First-principles data

[MACE-MPA-0 (machine-learned potential)] CaBi2O6 [P-31m]: Hill shear modulus = 35.75 GPa, Hill Young's modulus EH = 93.41 GPa, elastic constant C11 = 180.1 GPa, elastic constant C12 = 102.0 GPa, elastic constant C13 = 45.67 GPa, elastic constant C33 = 76.98 GPa
[PET-OMat-S (machine-learned potential)] Ni2AgRu4 [Imm2] (remark: without LO-TO splitting): highest-frequency Γ mode without LO–TO splitting = 260 cm^-1
[DFT (PBEsol)] Zr2MoC2 [P-6m2]: V/N = 14 Å³/atom
[sX-LDA] Sn2SeTe, sheet: ionization potential (IP) = 4.3 eV
[hybrid DFT (HSE06)] Na2TaBiSe6 [R-3]: theoretical energy gap = 0.0 eV
[rVV10] C4H10F4SnS2 [P21/c]: V/N = 11 Å³/atom
[PET-OMat-S (machine-learned potential)] Na2LiCu3Ge6 [R32]: elastic constant C11 = 32.37 GPa, elastic constant C12 = 31.80 GPa, elastic constant C13 = 19.23 GPa, elastic constant C33 = 62.43 GPa, elastic constant C44 = 6.75 GPa
[DFT (PBEsol)] GaBiO [R-3m], lattice fixed to that of FeBiO: density of states within about 0.2 eV of the Fermi energy = 0.366 states/eV per atom
[DFT-LDA] Ag2MoBr6 [R-3], -0.5% uniaxial strain along [11-20]: density of states within about 0.2 eV of the Fermi energy = 0.526 states/eV per atom, spin polarisation in the vicinity of the Fermi level = 99.80 %, highest spin moment of any atom = 1.731 μB
[r2SCAN+D3(BJ)] monoclinic arsenic telluride, -1.6% isotropic strain within the (100) plane: strain energy Es = 4.166 meV atom⁻¹, mean in-plane stress (negative in compression) = -1.447 GPa
[BLYP] Ti2RuNiBi2 [I-42d]: direction-averaged hole mass mh (harmonic mean) = 0.701 mₑ
[TPSS] BaPtGe [P2_13], -3% isotropic strain within the (001) plane: density of states within about 0.4 eV of the Fermi energy = 0.295 states/eV per atom